| compound | space group | system | method | remark | result | measured |
|---|---|---|---|---|---|---|
| Sb2AsSe2 | C2/m, #12 | - | vdW-DF2 | - | density of states within about 0.4 eV of the Fermi level 0.076 states/eV per atom | - |
| Mo4AlS8 | I-4m2, #119 | - | LDA | - | density of states within about 0.4 eV of the Fermi level 0.522 states/eV per atom; largest spin moment on one atom 0.000 μB | - |
| Sn2ZrF8 | C2/m, #12 | 2D slab, 1 monolayer | HSE06 | - | calculated smallest direct gap 5.790 eV | - |
| Ti6O11Cl | Cm | close pair | optPBE-vdW | doubtful: it includes the strain energy of another functional's geometry | interaction energy of the pair (negative for attraction) 0.510 eV | - |
| BaMnF4 | Cmc21 | Cr substituting for Mn, 1 in 4 | HISS | not the ground state | calculated widest gap near the Fermi level 4.673 eV; calculated gap between filled and empty levels 4.673 eV; net spin moment of the cell 19 μB; largest spin moment on one atom 4.448 μB | - |
| CrCdO6I | P312, #149 | Cr(i)⁰, 27-atom simulation cell, with respect to the elemental phases | PBEsol | not the ground state | formation energy -2.6 eV | - |
| MnFeSi | P3m1, #156 | - | SCAN | not the ground state; doubtful | calculated gap between filled and empty levels 0.000 eV | - |
| Cd3ZnS2Te2 | P3m1, #156 | (11-20) surface plane, film thickness 4.3 Å | N12-SX | - | ionization energy 6.2 eV | - |
| polar orthorhombic hafnia | Pca2_1, #29 | Br(O) (3-fold site), 1 in every 16 substituted | HSE06 | - | calculated widest gap near the Fermi level 3.855 eV; calculated gap between filled and empty levels 1.139 eV; net spin moment of the cell 1 μB; largest spin moment on one atom 0.197 μB | undoped HfO2 (phase not stated): band gap 5.6 eV |
| CdHg5STe5 | Cm, #8 | Zn(Hg) (site 5 of 5), 1 in every 15 substituted | HSE06 | - | calculated gap between filled and empty levels 0.154 eV | - |
| MgBe3Po4 | P-43m, #215 | - | PBEsol | - | bulk modulus 45 GPa | - |
| Ti2CO | - | (110) slab, thickness ≈ 8 Å, V substituted for the outermost Ti | HSE06 | - | density of states within about 0.2 eV of the Fermi level 0.165 states/eV per atom; spin polarisation near the Fermi level 34.94 % | - |